| Crystal | System | Theory | Remark | Trap energy ET − EV for the 0/-1 transition, with respect to the a-SiO2 valence band [eV] | Ec − E(0/-1), amorphous SiO2 [eV] |
|---|---|---|---|---|---|
| Si vacancy near the interface of SiO2 on Si(001) under 1.5% biaxial tension | 2.1 Å into the Si from interface 1, at a site bonded to 4 Si | HSE06 hybrid DFT | one site in one model; the defect moves or rebonds away from this site; includes a wider rearrangement of the stack; its rebonding leaves an atom further out short of a bond; this method missed its lab check | 4.14 | 3.33 |